First-principles data

formula	symmetry	case	theory	remark	result
cyclo[C(O)CCHCHCHCH]* + * → cyclo[CCCHCHCHCH]* + O* over Ir(100)	-	-	rev-vdW-DF2	this method missed its lab check	activation barrier from the adsorbed reactant 1.33 eV
cubic scandia	Ia-3	complex of a nitrogen dopant on an oxygen site and a scandium vacancy, charge +1, C1 symmetry, local vibrational mode: the highest of 2	r2SCAN	-	share of the mode's kinetic energy (on the defect's N) 0.55; share of the mode's kinetic energy (on an O 1.37 Å from the defect's N) 0.25; share of the mode's kinetic energy (on an O 1.38 Å from the defect's N) 0.20; angle of the motion from a ⟨111⟩ direction (for the defect's N) 3 degrees
gaseous WCl4(OH)	-	name: tetrachloro(hydroxo)tungsten	G0W0@ωB97X-D3(BJ)//ωB97X-D3(BJ)	not checked against measurements	binding energy of occupied level 19 (counted from the highest, with levels of like energy grouped) 32.3 eV
β-Si3N4(0001) with 6.0 NH2 and 6.0 NH per nm²	-	band of the antisymmetric Hf-N stretch of NH2 bonded to Hf (mixed with the motion of the slab's own bonds; the higher in wavenumber of 2 such; one mode per cell) at the reacting site after the step N-H* + N-Hf(NH2)3* → (N)2Hf(NH2)2* + NH3 (earlier: HfCl4 binds at N-H and loses Cl as HCl, then NH3 replaces the grafted group's Cl with NH2, releasing HCl (three times)), 1.5 nm² cell	rev-vdW-DF2	not checked against measurements; the product may have lower forms; less sure, as it couples to atoms that were held	infrared intensity (per cell, field normal to the surface) 0.3 km/mol
an O vacancy in amorphous In-Sn-Zn oxide (In:Sn:Zn = 3:1:2)	-	mean over sites	HISS + transition-state theory with r2SCAN prefactors	a learned potential made the glass; not checked against measurements; leaves out hops that are too fast for the theory, which lowers the mean	log10 of the lowest-barrier hop's rate per second (charge +2, the vacancy moves, at 250 °C) 6.0; log10 of the lowest-barrier hop's rate per second (charge +2, the vacancy moves, at 400 °C) 7.6
a single Ni adatom on Ni(111) under 3% of biaxial compression	-	-	RPBE	not checked against measurements	hopping diffusion barrier in the easiest direction 0.081 eV
titanium silicocarbide (Ti3SiC2)	P63/mmc	rhodium interstitial defect	optB86b-vdW on r2SCAN geometries	not checked against measurements	solution energy (against bulk Rh) 0.29 eV
C	Fd-3m	B on C's site next to interstitial H, net spin 1 μB at charge -1 and 0 μB at charge -2	HISS + one-dimensional multiphonon theory with HSE06 coupling	the pair isn't bound at some charges; such values missed their lab check badly, and real capture can be far faster	direct multiphonon capture cross-section at 300 K (electron capture at charge -1) 1.9e-19 cm²